First-principles data

formula	symmetry	theory	result
IrLaBa2	R3m	r2SCAN	real part of the relative permittivity at 633 nm 0.94; imaginary part of the dielectric function at 633 nm 11
Fe11VLa	Imm2	r2SCAN	magnetisation μ0M 1.64 T; spin polarization ratio at the Fermi level -41 %
Ba3GeI2	Fddd	r2SCAN+rVV10	G-modulus 12.6 GPa; Young's modulus (Y) 31.8 GPa; Poisson's ratio 0.26; crystallographic density Dx 4.71 g/cm³; bulk modulus (K) 22.4 GPa; universal anisotropic index 1.1
VCr2MnO8	Cmmm	r2SCAN+U	volume per atom 9.5 Å^3/atom